When Rb2SiAs2 [Ibam] is calculated with r2SCAN+rVV10, the C44 is 1.9 GPa, the C55 is 11.1 GPa and the C66 is 7.7 GPa. We ran r2SCAN+rVV10 on ordered Ba0.75Ca0.25Se [#65] and found that its C11 is 75.4 GPa, its C12 is 14.7 GPa, its C13 is 39.3 GPa, its C22 is 99.3 GPa, its C23 is 15.4 GPa and its C33 is 73.6 GPa. When BaSr2IrO5 [Immm] is calculated with r²SCAN, the C11 is 301 GPa, the C12 is 52.1 GPa, the C13 is 66.2 GPa, the C22 is 204 GPa, the C23 is 73.6 GPa and the C33 is 229 GPa. When Sr3Al3Si2 [#63] is calculated with r²SCAN, the C44 is 35.9 GPa, the C55 is 44.2 GPa and the C66 is 31.6 GPa. When PtGeF6 [C2/m] is calculated with r2SCAN+rVV10, the C46 is -16.4 GPa. We ran r2SCAN+rVV10 on C20H24CuN18O8 [#2] and found that its C24 is 0.4 GPa, its C25 is 1.7 GPa, its C26 is -0.3 GPa, its C34 is -0.6 GPa, its C35 is 0.2 GPa and its C36 is -1.3 GPa. When Pd2RhSn [#123] is calculated with r²SCAN, the C11 is 234 GPa, the C12 is 169 GPa, the C13 is 153 GPa, the C33 is 241 GPa, the C44 is 68.5 GPa and the C66 is 80.9 GPa. We ran r2SCAN+rVV10 on lead selenide [#63] (remark: elastically unstable) and found that its C44 is 13.4 GPa, its C55 is 60.4 GPa and its C66 is -0.6 GPa. We ran r²SCAN on Rb2Mo3O9(SeO3) [#173] and found that its C11 is 122 GPa, its C12 is 54.0 GPa, its C13 is 21.1 GPa, its C33 is 41.6 GPa and its C44 is 9.3 GPa. We ran r2SCAN+rVV10 on monoclinic sulfur hexafluoride and found that its C44 is 7.8 GPa, its C55 is 4.7 GPa, its C66 is 6.2 GPa, its C15 is 2.1 GPa, its C25 is -1.9 GPa and its C35 is -0.2 GPa. When LaAu4Sb [#216] is calculated with r²SCAN, the C11 is 119 GPa, the C12 is 100 GPa and the C44 is 7.1 GPa. We ran r²SCAN on MgZrS3 [#11] and found that its C44 is 29.6 GPa, its C55 is 31.6 GPa, its C66 is 15.9 GPa, its C15 is 6.3 GPa, its C25 is 3.3 GPa and its C35 is 23.3 GPa. We ran r²SCAN on ordered In0.25Al0.75N [#8] and found that its C11 is 330 GPa, its C12 is 107 GPa, its C13 is 125 GPa, its C22 is 341 GPa, its C23 is 119 GPa and its C33 is 325 GPa. We ran r²SCAN on InGa2 [Imma] (remark: elastically unstable) and found that its C44 is -20.1 GPa, its C55 is 13.0 GPa and its C66 is 1.5 GPa. We ran r2SCAN+rVV10 on La3Al2I2 [C2/m] and found that its C46 is 3.2 GPa. We ran r²SCAN on MnCo4Ge6 [I-42m] and found that its C11 is 264 GPa, its C12 is 78.5 GPa, its C13 is 90.3 GPa, its C33 is 267 GPa, its C44 is 85.0 GPa and its C66 is 36.4 GPa. We ran r²SCAN on Y4Ru2In5 [P2/m] and found that its C11 is 125 GPa, its C12 is 45.8 GPa, its C13 is 49.4 GPa, its C22 is 61.2 GPa, its C23 is 68.1 GPa and its C33 is 99.3 GPa. When CaFe4Sb12 skutterudite is calculated with r²SCAN, the C11 is 173 GPa, the C12 is 23.3 GPa and the C44 is 43.9 GPa. When LaSeCl [#62] is calculated with r2SCAN+rVV10, the C11 is 111 GPa, the C12 is 53.3 GPa, the C13 is 44.1 GPa, the C22 is 110 GPa, the C23 is 52.6 GPa and the C33 is 118 GPa. We ran r²SCAN on Nb5Sn [Cmmm] and found that its C44 is 57.7 GPa, its C55 is 76.7 GPa and its C66 is 36.9 GPa. We ran r2SCAN+rVV10 on Sr2ZnHfSe5 [#36] and found that its C44 is 24.5 GPa, its C55 is 35.4 GPa and its C66 is 30.5 GPa. We ran r²SCAN on ScNiIrGa [I-4m2] and found that its C11 is 232 GPa, its C12 is 137 GPa, its C13 is 154 GPa, its C33 is 212 GPa, its C44 is 92.2 GPa and its C66 is 103 GPa. When gold(I,III) chloride [#2] is calculated with r2SCAN+rVV10, the C24 is 1.8 GPa, the C25 is -0.9 GPa, the C26 is -0.2 GPa, the C34 is -3.3 GPa, the C35 is -6.0 GPa and the C36 is 1.5 GPa. When Zr2MnZn16 [#160] is calculated with r²SCAN, the C11 is 203 GPa, the C12 is 65.3 GPa, the C13 is 62.2 GPa, the C33 is 197 GPa, the C44 is 64.5 GPa and the C14 is -5.1 GPa. We ran r²SCAN on Ag3CuS2 [P1] and found that its C11 is 86.9 GPa, its C12 is 43.5 GPa, its C13 is 67.6 GPa, its C22 is 37.0 GPa, its C23 is 45.0 GPa and its C33 is 87.8 GPa. We ran r2SCAN+rVV10 on BaSr3Zr4Se12 [#6] and found that its C44 is 32.1 GPa, its C55 is 26.8 GPa, its C66 is 43.5 GPa, its C15 is -0.2 GPa, its C25 is 0.5 GPa and its C35 is -0.3 GPa. When La3Y13O24 [#5] is calculated with r²SCAN, the C44 is 69.0 GPa, the C55 is 50.0 GPa, the C66 is 63.4 GPa, the C15 is 0.9 GPa, the C25 is 0.4 GPa and the C35 is 0.8 GPa. When MnHfV2O6 [P1] is calculated with r2SCAN+U, the C11 is 310 GPa, the C12 is 165 GPa, the C13 is 129 GPa, the C22 is 308 GPa, the C23 is 130 GPa and the C33 is 255 GPa. When Pd4AgGa [#65] is calculated with r²SCAN, the C11 is 210 GPa, the C12 is 153 GPa, the C13 is 118 GPa, the C22 is 187 GPa, the C23 is 159 GPa and the C33 is 208 GPa. We ran r²SCAN on terbium arsenide [#225] and found that its C11 is 197 GPa, its C12 is 25.4 GPa and its C44 is 44.7 GPa. We ran r2SCAN+rVV10 on C7H5N3O2 [#2] and found that its C45 is 9.4 GPa, its C46 is 3.4 GPa and its C56 is 2.1 GPa. When Li5Ca9(BO3)7F2 [#1] is calculated with r²SCAN, the C45 is 3.6 GPa, the C46 is 2.2 GPa and the C56 is 4.2 GPa.